FeCo10Ni (space group Pmm2), at 15 GPa; PBEsol+DMFT; maximum dynamically screened moment of a d shell in the paramagnetic state: 1.085 Bohr magnetons; largest instantaneous d-shell magnetic moment: 2.087 Bohr magnetons; m*/m_band: 1.901
Heusler MnCo2Si (space group Fm-3m); PBEsol+DMFT; maximum dynamically screened moment of a d shell in the paramagnetic state: 3.276 Bohr magnetons; largest instantaneous d-shell magnetic moment: 3.481 Bohr magnetons
Fe₂CrTe₄ (space group No. 12); PBEsol+DMFT; maximum dynamically screened moment of a d shell in the paramagnetic state: 2.693 Bohr magnetons; largest instantaneous d-shell magnetic moment: 3.111 Bohr magnetons
WNiSe₄ (space group No. 13), uniaxially strained by -0.75% along [100]; PBEsol+DMFT; maximum dynamically screened moment of a d shell in the paramagnetic state: 0.196 Bohr magnetons; largest instantaneous d-shell magnetic moment: 1.083 Bohr magnetons; m*/m_band: 1.174
RuKO₃ (space group No. 148), +4.5% (0001) biaxial strain; PBEsol+DMFT; maximum dynamically screened moment of a d shell in the paramagnetic state: 0.410 Bohr magnetons; largest instantaneous d-shell magnetic moment: 1.764 Bohr magnetons; m*/m_band: 1.393
Ga₂CuMn (space group No. 123); PBEsol+DMFT; maximum dynamically screened moment of a d shell in the paramagnetic state: 2.516 Bohr magnetons; largest instantaneous d-shell magnetic moment: 2.939 Bohr magnetons
CdNiO2 (space group Pmmm), on the lattice of MgNiO2; PBEsol+DMFT; maximum dynamically screened moment of a d shell in the paramagnetic state: 1.878 Bohr magnetons; largest instantaneous d-shell magnetic moment: 1.908 Bohr magnetons
VGe2 (space group I4/mmm); PBEsol+DMFT; maximum dynamically screened moment of a d shell in the paramagnetic state: 0.231 Bohr magnetons; largest instantaneous d-shell magnetic moment: 1.903 Bohr magnetons; m*/m_band: 1.252